Simulation summary

According to GGA-PBE, SrAuGe3 in I4mm has a mass density of 7.45 g/cm^3, a decomposition energy (negative if stable) of 8 meV per atom, a crystal binding energy relative to isolated atoms of 3.58 eV atom⁻¹ and an electronic DOS g(EF) of 0.31 per eV per atom. At the r2SCAN+rVV10 level, MnBO3 in R-3 shows a mass density of 4.25 g/cm^3, a decomposition energy (negative if stable) of 10 meV per atom and a crystal binding energy relative to isolated atoms of 6.02 eV atom⁻¹. At the r²SCAN level, Ag2 Cu7 O8 in Cmm2, no. 35 shows a mass density of 6.75 g/cm^3, a decomposition energy (negative if stable) of 50 meV per atom and a crystal binding energy relative to isolated atoms of 3.89 eV atom⁻¹. According to rev-vdW-DF2, Nb1 Pd1 S6 Ta1 in Cm, no. 8 has a mass density of 5.47 g/cm^3, a decomposition energy (negative if stable) of 0 meV per atom and an electronic DOS g(EF) of 0.15 per eV per atom. According to r²SCAN, Cu2 In2 Li3 Zn1 in I-4m2, no. 119 has a mass density of 5.89 g/cm^3, a crystal binding energy relative to isolated atoms of 2.52 eV atom⁻¹ and an electronic DOS g(EF) of 0.20 per eV per atom. According to GGA-PBE, B1 Br1 O3 Pb2 in P321, no. 150 has a mass density of 6.01 g/cm^3, a decomposition energy (negative if stable) of -33 meV per atom and a crystal binding energy relative to isolated atoms of 4.91 eV atom⁻¹. According to r2SCAN+U, F3 K1 Mn1 in Cmcm, no. 63 has a mass density of 3.47 g/cm^3 and a decomposition energy (negative if stable) of 43 meV per atom. Measurements on F3 K1 Mn1 (perovskite, Pm-3m) find a density of 3.42 g/cm³. According to GGA-PBE, Hf1 Rb2 Se3 in Cmc21, no. 36 has a mass density of 4.54 g/cm^3, a decomposition energy (negative if stable) of -154 meV per atom and a crystal binding energy relative to isolated atoms of 3.99 eV atom⁻¹. At the r2SCAN+rVV10 level, Cd4 Cl1 I5 in P3m1, no. 156 shows a mass density of 5.40 g/cm^3, a decomposition energy (negative if stable) of 40 meV per atom and a crystal binding energy relative to isolated atoms of 2.10 eV atom⁻¹. According to r2SCAN+rVV10, Ca1 Cl6 Mn2 in C2/m, no. 12 has a mass density of 2.78 g/cm^3, a decomposition energy (negative if stable) of 19 meV per atom and a crystal binding energy relative to isolated atoms of 3.92 eV atom⁻¹. According to r²SCAN, Ga2 Sr1 Te4 in Cccm, no. 66 has a mass density of 5.18 g/cm^3, a decomposition energy (negative if stable) of -20 meV per atom and a crystal binding energy relative to isolated atoms of 3.26 eV atom⁻¹. At the r²SCAN level, HfGe2O6 in P42/mnm shows a mass density of 7.45 g/cm^3, a decomposition energy (negative if stable) of 104 meV per atom and a crystal binding energy relative to isolated atoms of 5.85 eV atom⁻¹. According to r²SCAN, As2 K1 Pt4 Si1 in P4/mmm, no. 123 has a mass density of 10.42 g/cm^3, a crystal binding energy relative to isolated atoms of 4.85 eV atom⁻¹ and an electronic DOS g(EF) of 0.39 per eV per atom. At the r²SCAN level, Mg12 Ni2 Sn3 in I4/mmm, no. 139 shows a mass density of 3.60 g/cm^3, a decomposition energy (negative if stable) of 59 meV per atom, a crystal binding energy relative to isolated atoms of 2.45 eV atom⁻¹ and an electronic DOS g(EF) of 0.34 per eV per atom. At the r²SCAN level, EuCd2Sb2 in P-3m1 shows a mass density of 6.89 g/cm^3, a decomposition energy (negative if stable) of -57 meV per atom, a crystal binding energy relative to isolated atoms of 2.52 eV atom⁻¹ and an electronic DOS g(EF) of 0.06 per eV per atom. At the r2SCAN+U level, Ag1 Co1 F3 in Cmmm, no. 65 shows a mass density of 6.05 g/cm^3.